Calculations on Cd3STeSe (Cm) with PBEsol+D3(BJ) (remark: doubtful: it includes the strain energy of another functional's geometry) yield an energy of mixing from Cd3STe2 and Cd3SSe2 in the P3m1 structure of 3.068 meV/atom. With PBEsol+D3, we obtain for Cd6S2TeSe3 (Cm) (remark: doubtful: it includes the strain energy of another functional's geometry) an energy of mixing from Cd3STe2 and Cd3SSe2 in the P3m1 structure of 5.595 meV/atom.